ωB97M-V/SMD//B3LYP-D4 run on Sn(OH)3-OZn(OH)(H2O)2 cluster (model of an In-, Ga-, Zn- or Sn-based oxide such as IGZO or ITO) undergoing Sn-O bond cleavage by H3PO4 in aqueous solution, with 3 extra explicit water molecules and 1 M etchant, route where the new group first attaches to the metal (remark: this method missed its lab check; includes the metal's uptake of water; the metal may hold too few waters; forms with a further bridge, which can be much lower, were left out) finished: electronic energy of INT1 (scissile bond intact, new group other than water bound to the metal) relative to the isolated reactants = -245.7 kJ/mol, TS2 electronic energy (H transfer, vs. free reactants) = -208.6 kJ/mol, IM2 electronic energy vs. isolated reactants (non-water ligand added to metal, target bond unbroken) = -209.8 kJ/mol, electronic energy of the third saddle point (Sn-O breaking) relative to the separated-reactant limit = -202.5 kJ/mol